Computed values

compound	symmetry	functional	result
strontium copper titanium sulfide SrCu2TiS4	I222	r2SCAN	distance to the next valence band 1.51 eV
lanthanum iridium arsenide LaIrAs	I41md	r2SCAN	plasma frequency 3.04 eV; rms Fermi velocity 3.95 ×10⁵ m/s; resistivity times mean free path 21.8 ×10⁻¹⁶ Ω m²; lowest plasma frequency 2.64 eV; highest plasma frequency 3.23 eV; resistivity times mean free path along best axis 19.4 ×10⁻¹⁶ Ω m²